Computed values

[PET-OMat-S (machine-learned potential)] monoclinic CaLaAgTe3 (P2_1/m, monoclinic) (remark: without LO-TO splitting): ω_max(Γ) = 179 cm-1
[r2SCAN] tetragonal Ag2LuGaSe4 (I-4, tetragonal): E_f = -0.9 eV per atom
[LAK] orthorhombic ordered Ga0.25Al0.75P0.5As0.5 (Pmm2, orthorhombic) (remark: doubtful: it includes the strain energy of another functional's geometry): E_f = -0.6 eV per atom
[r2SCAN] double perovskite Ba2LuSbO6: wavenumber of the lowest-lying optical phonon at the Brillouin zone centre (negative if imaginary) = 71.25 cm-1, mean electronic dielectric constant ε∞ = 4.025, zero-frequency electronic refractive index (directional average) = 2.006, double refraction (ne − no) = 0.000
[HSE06] tetragonal SrNi2In2 (I4/mmm, tetragonal): wavenumber of the lowest-lying optical phonon at the Brillouin zone centre (negative if imaginary) = 90.28 cm-1
[OFR2] cubic VPt (Pm-3m, cubic) (remark: doubtful): mean Fermi velocity ⟨vF⟩ = 3.092 10⁵ m/s, spin polarization near EF = 53.63 %
[r2SCAN] rhombohedral CsYSTe (R3m, rhombohedral): mean atomic volume = 34 Å3/atom
[HSE06] Gd2N (R-3m): wavenumber of the lowest-lying optical phonon at the Brillouin zone centre (negative if imaginary) = 93.35 cm-1
[HSE06] monoclinic Cs2RbCdF6 (C2/m, monoclinic): mean atomic volume = 22 Å3/atom
[HSE06] tetragonal ordered MgS0.2Te0.8 (I-4, tetragonal): wavenumber of the lowest-lying optical phonon at the Brillouin zone centre (negative if imaginary) = 65.44 cm-1
[PBEsol] monoclinic NiPd5Ag2 (P2/m, monoclinic): mean atomic volume = 15 Å3/atom
[HSE06+D3(BJ)] tetragonal ZnBr2 (zinc bromide) (P4_2/nmc, tetragonal): Γ-point frequency of the computational cell's topmost phonon branch = 258.5 cm-1
[HSE06] orthorhombic ordered K0.5Li0.5CuBr2 (I222, orthorhombic), +0.5% uniaxial strain along [010]: wavenumber of the lowest-lying optical phonon at the Brillouin zone centre (negative if imaginary) = 31.75 cm-1
[PBEsol] Rb2SeF4Br2 (I4/mmm) (remark: doubtful): hole effective mass mh* harmonically averaged over directions = 0.672 mₑ
[PBEsol] ZrTiPt2Si2 (P-4m2), -0.8% biaxial strain in the (100) plane (remark: doubtful): mean electronic dielectric constant ε∞ = 17.22, zero-frequency electronic refractive index (directional average) = 4.150
[PET-OMAD-S (machine-learned potential)] Hg3Zn5S5Se3 (P3m1), +2.4% biaxial strain in the (0001) plane: elastic strain energy = 8.368 meV per atom, average of the two in-plane principal stresses (tension taken as positive) = 2.412 GPa
[WC] rhombohedral PbCaS2 (R-3m, rhombohedral): hole effective mass mh* harmonically averaged over directions = 0.307 mₑ, Hill-averaged shear modulus GH = 35.73 GPa, E_Hill = 89.64 GPa, C11 = 103.4 GPa, C12 = 32.01 GPa
[PET-OMAD-S (machine-learned potential)] triclinic Mg3BeP2N6 (P1, triclinic): Hill-averaged shear modulus GH = 94.20 GPa, E_Hill = 238.2 GPa, Γ-point frequency of the computational cell's topmost phonon branch = 1049 cm-1, Mg2PN3–Be2PN3 mixing energy (Cmc21 endmembers as reference) = 36.57 meV per atom, Voigt-Reuss-Hill Poisson ratio ν_VRH = 0.265, longitudinal sound speed in the polycrystalline material = 9.694 km s⁻¹
[r2SCAN] tetragonal Ni2AuGa (P4/mmm, tetragonal), +1.2% biaxial strain in the (001) plane: perpendicular strain ε⊥ along the (001) normal = -1.574 %
[HSE06] tetragonal BaCa2Mg (P4/mmm, tetragonal): C13 = 13.32 GPa, C33 = 26.39 GPa, C44 = 10.97 GPa, Voigt-Reuss-Hill Poisson ratio ν_VRH = 0.260, longitudinal sound speed in the polycrystalline material = 3.424 km s⁻¹, polycrystalline shear wave velocity = 1.951 km s⁻¹
[LDA] alpha-tin monoselenide: wavenumber of the lowest-lying optical phonon at the Brillouin zone centre (negative if imaginary) = 31.62 cm-1
[PBEsol] monoclinic In6AsP2Sb3 (C2/m, monoclinic): electronic DOS in a window of about ±0.4 eV centered on the Fermi energy = 0.463 states/eV per atom
[PBEsol] ScPd5Al4 (P4/mmm): K0 = 157 GPa
[PBEsol] MgTlAsCl6 (P312): wavenumber of the lowest-lying optical phonon at the Brillouin zone centre (negative if imaginary) = 37.32 cm-1, mean electronic dielectric constant ε∞ = 3.836, zero-frequency electronic refractive index (directional average) = 1.958, double refraction (ne − no) = -0.038
[PBEsol] B11 TiAg, +2.4% uniaxial strain along [110], other dimensions held: wavenumber of the lowest-lying optical phonon at the Brillouin zone centre (negative if imaginary) = 91.15 cm-1
[r2SCAN] tetragonal ordered PdNiGe0.5Si0.5 (P4mm, tetragonal): density = 9.151 g/cm³, average nearest-neighbor distance = 2.342 angstrom, unit-cell edge length a = 3.568 angstrom, lattice constant c = 6.142 angstrom, average of the 13 shortest interatomic distances from the Pd site = 2.807 angstrom
[HSE06] tetragonal Nb2MoAl (P4_2/mmc, tetragonal): calculated band-gap energy = 0.0 eV
[TPSS] trigonal GaAl2N3 (P31m, trigonal) (remark: doubtful: it includes the strain energy of another functional's geometry): E_f = -1.2 eV per atom
[PET-OMAD-S (machine-learned potential)] rhombohedral ordered In0.8Al0.2N (R3m, rhombohedral) (remark: without LO-TO splitting): ω_max(Γ) = 737 cm-1
[r2SCAN+rVV10] monoclinic FeNi5 (P2/m, monoclinic): magnetic moment = 1.1 μ_B/atom
[r2SCAN+D3(BJ)] monoclinic ZrSn2S2Se4 (C2/m, monoclinic): minimum first-shell coordination distance d_min of Zr = 2.690 angstrom, longest Zr bond length in the first coordination shell = 2.738 angstrom
[PET-OMAD-S (machine-learned potential)] cubic ordered Cd2Sn0.5Si0.5O4 (F-43m, cubic): wavenumber of the lowest-lying optical phonon at the Brillouin zone centre (negative if imaginary) = 59.34 cm-1, lattice thermal conductivity at 300 K, averaged over x, y and z = 4.625 W/(m K), mean κ_lat of the monoisotopic crystal at T = 300 K = 4.685 W/(m K)